Mg2IrZn2 (C2/c), Au substituting for Zn, 1 in 12 by r2SCAN => density of states N(E) averaged over approximately E$_{F}$ ± 0.4 eV 0.318 states/eV per atom
Cu$_{2}$SiO$_{3}$ (Cmc2$_{1}$), substitutional Ga impurity at the Si site (Ga$_{\mathrm{Si}}$), site fraction 1/6 by r2SCAN => lattice parameter a 10.74 angstrom, unit-cell parameter b 5.390 angstrom, unit cell dimension c 5.042 angstrom, average nearest-neighbor distance at the 4-coordinate dopant site 1.834 angstrom, relative change in mean atomic volume 2.039 %
Ta$_{2}$SrBa$_{3}$O$_{9}$ (P$\bar{3}$m1), substitutional Zn impurity at the Ta site (Zn$_{\mathrm{Ta}}$), site fraction 1/4 by r2SCAN => lattice parameter a 5.932 angstrom, unit cell dimension c 7.573 angstrom, average nearest-neighbor distance at the 6-coordinate dopant site 2.031 angstrom, relative change in mean atomic volume -0.996 %
Ba2Cu2Cd2S5 (C2/m) by r²SCAN+SOC => reciprocal of the direction-averaged inverse hole effective mass 0.708 m₀
InZn$_{2}$Au$_{2}$ (P4/mbm) by rev-vdW-DF2 => density of states N(E) averaged over approximately E$_{F}$ ± 0.2 eV 0.287 states/eV per atom
AlAu$_{3}$Pd (C2/m) by r2SCAN => lattice parameter a 12.04 angstrom, unit-cell parameter b 2.939 angstrom, unit cell dimension c 9.366 angstrom
ordered Pt$_{2}$Ge$_{0.2}$Si$_{0.8}$ (C2/m), substitutional Cu impurity at the Pt site (Cu$_{\mathrm{Pt}}$) (next to 1 Ge, 6 Pt and 3 Si), 10% Cu substitution by rev-vdW-DF2 => density of states N(E) averaged over approximately E$_{F}$ ± 0.4 eV 0.299 states/eV per atom
ordered CdSe$_{0.25}$Te$_{0.75}$ (Amm2), substitutional Ga impurity at the Cd site (Ga$_{\mathrm{Cd}}$) (next to 4 Te), 25% Ga substitution by r²SCAN+D4 => theoretical maximum gap around the Fermi energy 0.406 eV, theoretical gap between the highest occupied and lowest unoccupied levels 0.000 eV
YCo4Ga8 (I4/mmm), neutral Ga vacancy (14-fold site), 26-atom cell, from the pure elements by r2SCAN => ΔE$_{f}$ 0.97 eV
Pt$_{7}$ZrGe$_{2}$ (I4/mmm) by r2SCAN => density of states N(E) averaged over approximately E$_{F}$ ± 0.2 eV 0.249 states/eV per atom
Mo4As5P (Cm) by LDA (remark: doubtful: it includes the strain energy of another functional's geometry) => ΔH$_{mix}$ relative to Mo$_{2}$P$_{3}$ (C2/m) and Mo$_{2}$As$_{3}$ (C2/m) -6.236 meV per atom
PtYbGe (Pnma), (010) slab, 6.5 Å thin film by PBEsol => density of states N(E) averaged over approximately E$_{F}$ ± 0.2 eV 2.239 states/eV per atom
barite (barium sulphate), substitutional Cs impurity at the Ba site (Cs$_{\mathrm{Ba}}$), site fraction 1/8 by PBEsol => total magnetization of the cell 1 μB, maximum spin magnetic moment on a single atom 0.073 μB
β-MoSi2 (P6222), As substituting for Mo, 1 in 9 by HSE06 => theoretical gap between the highest occupied and lowest unoccupied levels 0.000 eV
MgSnN2 (Pna21), (100) surface, 8.9 Å film by PET-OMat-S (machine-learned potential) => specific surface energy 1.50 J m⁻²
SnAu$_{2}$Sb$_{2}$ (R$\bar{3}$m), (10$\bar{1}$1) slab, 10.6 Å thin film by PBEsol => specific surface energy 0.80 J m⁻²